Calculated properties

When interstitial O in the Ru(10-10) subsurface (energetically most favourable site 2.15–4.3 Å into the slab, at 1.4 O atoms per square nanometre) is calculated with BEEF-vdW on rescaled rev-vdW-DF2 geometries (remark: the same calculation in rev-vdW-DF2 missed its lab check on pure metals), the absorption energy E_abs (O from gaseous H2O minus H2, negative values exothermic) is 3.72 eV and the ΔE vs. O(ads) is 3.99 eV.

When interstitial C in the Mo(110) subsurface (energetically most favourable site 2.15–4.3 Å into the slab, at 1.8 C atoms per square nanometre) is calculated with rev-vdW-DF2 (remark: this method missed its lab check on pure metals), the absorption energy E_abs (C from gaseous CH4 minus 2 H2, negative values exothermic) is 2.25 eV and the ΔE vs. C(ads) is 1.18 eV.

When interstitial C in the Rh(100) subsurface (1.7 C atoms/nm², lowest-energy site within 2.15 Å below the surface) is calculated with r2SCAN+rVV10 on rescaled rev-vdW-DF2 geometries (remark: the same calculation in rev-vdW-DF2 missed its lab check on pure metals), the absorption energy E_abs (C from gaseous CH4 minus 2 H2, negative values exothermic) is 2.16 eV and the ΔE vs. C(ads) is 1.50 eV.

When Al/Ni-terminated NiAl(110) with O in a subsurface interstitial position (1.4 O atoms/nm², lowest-energy site within 2.15 Å below the surface) is calculated with RPBE on rescaled rev-vdW-DF2 geometries (remark: the same calculation in rev-vdW-DF2 missed its lab check on pure metals), the absorption energy E_abs (O from gaseous H2O minus H2, negative values exothermic) is 1.85 eV and the ΔE vs. O(ads) is 2.30 eV.

We ran RPBE on rescaled rev-vdW-DF2 geometries on Ni/Si-terminated NiSi(111) with H in a subsurface interstitial position (axes b < a < c, 1.3 H atoms/nm², most stable site 2.15 to 4.3 Å deep) (remark: the same calculation in rev-vdW-DF2 missed its lab check on pure metals) and found that its absorption energy of H relative to ½ H2(g) (negative = exothermic) is 0.96 eV and its ΔE vs. H(ads) is 1.50 eV.